Simulation summary

the MoF6 adsorption complex on an isolated two-dimensional MoS2 single layer (adsorbed without dissociation, 0.72/nm²) was studied in r²SCAN+rVV10 (remark: the gap nearly closes, so it's sensitive to the cell and method), where its adsorbate net charge from Bader analysis equals -0.11 e and its adsorption-induced vacuum level shift equals 0.18 eV.
Within r²SCAN-D4//PBE0-D3(BJ), the gas-phase reaction SeH(OiPr) → SeH(OH) + propene (remark: not checked against measurements) is found to have a ΔH(298 K) of reaction of 77.3 kJ mol⁻¹.
an isolated pair of neutral Si and Co atoms (lowest electronic state found, relative to the separate atoms) was studied in scalar-relativistic ωB97M-V (remark: not checked against measurements), where its interatomic potential energy U(r) at r = 1.8 Å equals -1.321 eV and its interatomic potential energy U(r) at r = 2 Å equals -2.005 eV.
Within r²SCAN-D4/SMD//B3LYP-D4, the reaction of HCl with Ge(OH)3–OSi(OH)3 (model compound for oxidized SiGe) that cleaves the Ge–O linkage in aqueous solution (3 additional explicit water molecules, 1 M preassociated etchant, associative pathway) (remark: this method missed its lab check) is found to have a ΔGRC relative to isolated reactants (T = 25 °C) of -2.1 kJ mol⁻¹, a Gibbs free energy of the first transition state (Ge-Cl bond formation) relative to the separated reactants at 25 °C of 10.1 kJ mol⁻¹, a relative free energy ΔG of the adduct IM1 at 25 °C (separated reactants taken as zero) of 5.8 kJ mol⁻¹, a G(TS2) − G(separated reactants) for H transfer at 25 °C of 11.9 kJ mol⁻¹, a G_rel of intermediate 2 (adduct, 25 °C, reference: reactants at infinite separation) of 14.5 kJ mol⁻¹ and a Gibbs energy ΔG of the Ge–O bond-breaking transition state TS3 at 25 °C referenced to infinitely separated reactants of 26.9 kJ mol⁻¹.
the PH3⁺ + SbCl3 + 2e⁻ fragmentation channel of gas-phase SbCl3(PH3) under electron impact was studied in r²SCAN-D4//ωB97X-D3(BJ) (remark: not checked against measurements), where its thermochemical threshold at 0 K equals 9.84 eV.
cyclo[C(CH2CH3)(O)CHCHCHCH]* + O* → cyclo[C(CH2CH3)(O)CHCCHCH]* + OH* on Rh(211) was studied in optB88-vdW//rev-vdW-DF2 (remark: the same calculation in rev-vdW-DF2 missed its lab check; a lower minimum lies just before the saddle), where its activation energy Ea (reference: reactants adsorbed separately) equals 0.98 eV.
CH3 adlayer on Si-terminated MnP-type RhSi(011) (b < a < c) (slab cell with a surface area of 1.58 nm²) was studied in rev-vdW-DF2, where its work function of the adsorbate-covered surface at 8.8 per nm² equals 4.28 eV, its adsorbate Bader charge, averaged over the adlayer, at 8.8 adsorbates/nm² equals -0.45 e, its work function of the adsorbate-covered surface at 10.1 per nm² equals 4.14 eV and its adsorbate Bader charge, averaged over the adlayer, at 10.1 adsorbates/nm² equals -0.43 e.
Within PBEsol + Boltzmann transport with a constant mean free path, YAgSb2 in #129 (cell and coordinates from the r²SCAN meta-GGA) (remark: not checked against measurements) is found to have a Δρ⊥/ρ0 (orbital, averaged over three axes, Bλ = 100 T·nm) of 3.9 %, a Δρ⊥/ρ0 (orbital, averaged over three axes, Bλ = 1000 T·nm) of 100 %, a longitudinal orbital MR ratio [ρ(B) − ρ(0)]/ρ(0) at Bℓ = 100 T nm, three-axis mean of 2.5 % and a longitudinal orbital MR ratio [ρ(B) − ρ(0)]/ρ(0) at Bℓ = 1000 T nm, three-axis mean of 34 %.
Within HSE06 ΔSCF on HSE06+D3(BJ) geometries, an O atom (bonded to 3 Hf at 2.00 to 2.30 Å; 3.5 Å from the defect's centre; 6.7 Å into the amorphous HfO2 from the interface) at an O vacancy (charge +2; 6.1 Å into the amorphous HfO2 from the interface) in a stack of non-crystalline HfO2 on top of a single MoS2 monolayer (remark: atoms' shifts narrowly missed their lab check; one small model of the interface; includes a wider rearrangement of the stack) is found to have an O 1s chemical shift relative to the same atom in the absence of the defect of 0.95 eV.
Within B3LYP-D4/C-PCM, the first transition state in the aqueous cleavage of the Si-C bond of Si(OH)3-CH(SiH3)2 (a cluster model of SiC or SiCO) by water (3 further explicit waters, in pure water, associative path; at this point: Si-O forms and 2 H transfers) is found to have a d(Si–C) for the bond to the leaving group of 1.898 Å, a magnitude of the unstable-mode frequency of 698 cm⁻¹, an interatomic distance r(Si-O) for the developing bond of 1.841 Å and an angle between the forming bond and the leaving-group bond of 90 deg.
Within LDA, polar orthorhombic (Pca21) HfO2 with Si on 6.25% of the cation sites ((111) film at +1% biaxial strain, one quasi-random Hf30Si2O64 cell, uniform polarization reversal with oxygen crossing the cation planes, through Pbcm) (remark: the same calculation in r2SCAN+rVV10 missed its lab check; real films switch at far lower fields) is found to have an intrinsic coercive field from the maximum slope of the switching path, forward of 21.5 MV/cm and an Ec (intrinsic, max. path slope, backward) of 22.7 MV/cm.
A Si-on-In substitution (SiIn) in zinc blende InP in #216 was studied in HSE06 + a hydrogenic model with r²SCAN's band mass (remark: this method missed its lab check), where its (+/0) level relative to the valence band maximum equals 1.42 eV and its (+/0) level's depth below the conduction band minimum equals 0.00 eV. In the lab, InP (F-43m) shows a defect level below the conduction band of 7 meV, or 0.007 eV (for Si, donor, In site).
Within r2SCAN, a Cu-on-Ge substitution (CuGe) in zinc blende Ge0.5Si0.5 is found to have a Cu–Si nearest-neighbour bond length for charge -1 of 2.23 Å, a displacement of Cu from the lattice site in charge state -1 of 0.05 Å, a Cu–Si nearest-neighbour bond length for charge -2 of 2.22 Å and a displacement of Cu from the lattice site in charge state -2 of 0.02 Å.
CH3CH2OH_ads on copper (111) was studied in rev-vdW-DF2, where its change in zero-point vibrational energy (ZPVE) upon adsorption equals 0.02 eV, its q_ads (Bader) equals -0.01 e, its work function change upon adsorption at one adsorbate per 0.9 nm² equals -0.81 eV and its ω_max of the adsorbate (harmonic) equals 3571 cm⁻¹.
Within RPBE//r²SCAN+rVV10, the removal of one surface atom as SiI(g) on Si(111):H, one H on each top Si atom, after substituting I for 7.8 H per nm² (1.15 nm² slab cell) (remark: not checked against measurements; an upper bound) is found to have an energy required for removal at the least strongly held site found, any ligands being taken from the surface of 4.00 eV.
Within r²SCAN-D4//ωB97X-D3(BJ), an intermediate of the gas-phase ligand exchange Al(CH3CH(CH3)O)(CH3)2 + AlH3 → AlH(CH3)2 + AlH2(CH3CH(CH3)O) (in the singlet state, with the new bonds and those yet to be cleaved) (remark: not checked against measurements) is found to have a relative enthalpy ΔH at 298 K (isolated reactants taken as zero) of -198.4 kJ mol⁻¹.
The reaction Si-CH3 + H2 → Si-H + CH4 of one molecule with one Si-CH3 bond in organosilicate glass (SiCOH) with one methyl group to three Si (modelled as Si30C10O55H30) (at one 1.84 Å bond picked as typical, with the attacked Si bonded to 3 O and 1 C, and the leaving C to 3 H and 1 Si at angles of 111°, 111° and 111° to the bond) was studied in r²SCAN on r²SCAN+rVV10 geometries (remark: the same calculation in r2SCAN+rVV10 missed its lab check on reaction energies; the glass is a bond-switching model), where its E_products − E_reactants (free molecule and empty glass as reactants, byproduct removed to the gas phase) equals -0.12 eV.
Within CCSD(T)//ωB97X-D3(BJ), the gas-phase dissociative ionization e⁻ + Ti(NH2)(NMe2) → Ti(NMe2) + NH2⁺ + 2 e⁻ (remark: not checked against measurements; a structure keeps a stray imaginary mode; a ground state's spin is unsure) is found to have a thermochemical threshold at 0 K of 15.37 eV.
the gas-phase protolysis Ga(CH3)3 + CH3OH → Ga(CH3O)(CH3)2 + CH4 was studied in PBE0-D3(BJ)//ωB97X-D3(BJ), where its molar reaction enthalpy ΔrH at T = 298 K equals -84.5 kJ mol⁻¹.
Within PBEsol, Na/Y co-substituted wurtzite ZnO with cation-site fractions of 4.17% Na and 4.17% Y (zero stress, one Zn44Na2Y2O48 special quasirandom structure (SQS), single-domain) (remark: the same calculation in r2SCAN+rVV10 missed its lab check) is found to have a piezoelectric charge constant d33 of 17.4 pm/V, a piezoelectric charge constant d31 of -8.1 pm/V, a piezoelectric charge constant d15 of -13.9 pm/V and a clamped-film piezoelectric coefficient d33,f along c of 8.06 pm/V.
Within optB88-vdW//rev-vdW-DF2, Al(CH3)BrCl/Al3Sc(111) with mixed Al/Sc termination (remark: the same calculation in rev-vdW-DF2 missed its lab check on binding energies; some starts fell apart, so it may be short-lived) is found to have a harmonic Gibbs free energy of adsorption at 10 Pa and 200 °C of -0.57 eV, a harmonic Gibbs free energy of adsorption at 10 Pa and 300 °C of -0.30 eV and a harmonic Gibbs free energy of adsorption at 10 Pa and 400 °C of -0.04 eV.
Within rev-vdW-DF2, the reaction Ru(EtCp)* → Ru(cyclo[C(CH2CH2)CHCHCHCH])* + H* on Ru(10-11) (remark: this method missed its lab check) is found to have an energy barrier for the surface reaction from the adsorbed initial state of 0.61 eV.
Within PBE0-D3(BJ)//ωB97X-D3(BJ), the protolytic elimination of H2 from SiH3N(CH3)2 + HCl to form SiH2ClN(CH3)2 in the gas phase is found to have a molar reaction enthalpy ΔrH at T = 298 K of -100.8 kJ mol⁻¹.
The reaction N-H* + MoO2Br2 → N-MoO2Br* + HBr at a full inhibitor layer of acetylacetone (enol) (bound by Hacac + NH2* → C5H7O2* + NH3; 3.4 per nm²), less one molecule per cell, on a-Si3N4 with 4.3 NH2/nm² and 4.3 NH/nm² (supercell area 1.16 nm², p_gas = 10 Pa) was studied in transition-state theory on optB88-vdW//r²SCAN+rVV10 (remark: not checked against measurements; from a constrained structure, not a true saddle; its edge-sharing tetrahedra may be unusually reactive; one patch of a glass that a learned potential made; the products lie above the transition state; the slab has a lower form; with estimated vibrations), where its Ea(from adsorbed state, 400 °C) in the Arrhenius rate law equals 1.18 eV, its log10 of the surface reaction rate constant relative to the adsorbed state, k in s⁻¹, T = 400 °C equals 4.4 and its log10 of the reactive sticking probability at 400 °C equals -5.6.
The Si–vacancy complex (SiAl–VO) in α-Al2O3 (charge 0, spin 1/2, about C1 symmetry, nucleus: Al with 5 O at 1.85 to 2.00 Å, 3.48 Å from the atom with the most spin) was studied in PBEsol on HSE06 geometries (remark: this charge is never the stable one), where its ²⁷Al quadrupolar coupling constant equals -2.74 MHz and its Voronoi spin population of the atom equals 0.147 electrons.
Within HSE06 on r²SCAN geometries, a Zn atom (neighbours O at 1.90, 2.01 and 2.04 Å; H at 1.63 Å; nearest metal Zn at 2.68 Å; 1.63 Å from the defect) at an O vacancy holding one H (charge 0; as H on metal; the missing O was bonded to 1 In, 1 Ga and 2 Zn; nearest metals Zn at 1.7 Å, In at 2.1 Å, Ga at 2.3 Å, Zn at 2.4 Å and In at 3.4 Å) in melt-quenched amorphous InGaZnO4 (quench rate 270 K/ps) (remark: a learned potential made the glass; it may ionize in a larger cell; this form is never the stable one in HSE06) is found to have a s-projected atomic spin population (PAW sphere) of 0.021 electrons, a np↑ − np↓ within the atomic PAW sphere of 0.019 electrons and a d contribution to the atomic spin moment inside the PAW sphere of 0.008 electrons.
Within transition-state theory on r²SCAN+rVV10, the reaction Ru(EtCp)* + H2 → RuH(EtCp)* + H* (with that H on an atom that held the fragment) on OH-terminated a-Ta2O5 (4.7 groups/nm²) following O–H* + Ru(C5H4C2H5)2(g) → O–Ru(C5H4C2H5)* + C5H5C2H5(g) (supercell area 1.27 nm², p_gas = 10 Pa) (remark: not checked against measurements; one patch of a glass that a learned potential made; the adsorbed molecule has a nearly broken bond; the slab has a lower form) is found to have an Ea(from adsorbed state, 250 °C) in the Arrhenius rate law of 1.22 eV, a log10 of the pre-exponential factor for the reaction from the adsorbed state in s⁻¹ at 250 °C of 13.0, a log10 of the surface reaction rate constant relative to the adsorbed state, k in s⁻¹, T = 250 °C of 1.2 and a log10 of the site-normalised forward rate (s⁻¹) at 250 °C, reverse step neglected of -5.1.
Within B2GP-PLYP-D3(BJ)//ωB97X-D3(BJ), the gas-phase dissociation CHClI2 → CHClI + I (remark: not checked against measurements) is found to have a dissociation energy at 0 K of 1.89 eV.
A Si dangling bond (backed by two Si and one Ge, a model of the Pb1 centre) near the interface of SiO2 on Si0.75Ge0.25(001) strained to Si (1.0 Å into the Si0.75Ge0.25 from interface 1, total charge +1, reaction: Si-H + H in a bond of the channel → bare Si + H2) was studied in HSE06 (remark: one path at one site in one model; the H2 is bound to the site; the reactants have a lower arrangement; this method missed its lab check), where its energy of the reaction's starting state measured from an isolated uncharged dangling bond, H2 in vacuum and a hole at the Si0.75Ge0.25 valence-band top equals 0.12 eV.
B3-type Al0.75Sc0.25N with Y at 12.5% cation-site occupancy (fully relaxed, single Al30Sc12Y6N48 SQS) was studied in r2SCAN (remark: the same calculation in HSE06 missed its lab check), where its calculated bandgap energy (counting any defect levels) equals 2.98 eV.
An In atom (neighbours O at 2.03, 2.08, 2.09 and 2.54 Å; nearest metal Ga at 3.05 Å; 1.94 Å from the defect) with the most spin in its sphere at an O vacancy (charge +1; the missing O was bonded to 2 In and 2 Zn; nearest metals In at 1.9 Å, Zn at 2.2 Å, In at 2.3 Å, Zn at 2.6 Å and In at 3.4 Å) in amorphous In-Ga-Zn-O (In:Ga:Zn = 4:2:3) was studied in r2SCAN (remark: not checked against measurements; a learned potential made the glass; this method's Ga and In couplings were 30 to 70% too small in two measured radicals; the isotropic part lacks core polarization; this form is never the stable one in HSE06), where its a_iso(¹¹⁵In) equals 2462 MHz, its ¹¹⁵In hyperfine coupling tensor principal component (smallest in magnitude) equals 2385 MHz, its ¹¹⁵In HFCC (intermediate-magnitude principal component) equals 2388 MHz and its principal hyperfine parameter Aii of ¹¹⁵In (largest in magnitude) equals 2614 MHz.
amorphous Mo72N18O10 (melt-quenched) was studied in PBEsol (remark: a learned potential made the glass), where its density d equals 9.32 g cm⁻³.